DFT (PBEsol) run on rhombohedral Pd6TeSe3 in R3 finished: calculated band gap Eg = 0.00 eV
HSE06 hybrid DFT run on InAsS3Se in P1 finished: calculated band gap Eg = 2.61 eV
DSH+SOC run on rhombohedral MgCdZn2Te4 in R3m finished: calculated band gap Eg = 2.12 eV
HSE06+D3(BJ) run on trigonal HfSnSe2Te2 in P-3m1, ε_[0001] = -1.2%, uniaxial finished: calculated band gap Eg = 0.00 eV
HSE06 hybrid DFT run on trigonal PbGe9Si2 in P3m1 finished: calculated band gap Eg = 0.00 eV
HSE06 hybrid DFT run on monoclinic Sr2ZnO2Br2 in C2/m finished: calculated band gap Eg = 5.09 eV
HSE12s run on tetragonal PdNiGe in P4/nmm, -1.5% equibiaxial strain in (110) finished: calculated band gap Eg = 0.00 eV
TPSS run on monoclinic CsHF in C2/m, under an applied pressure of 1.5 GPa finished: calculated band gap Eg = 6.11 eV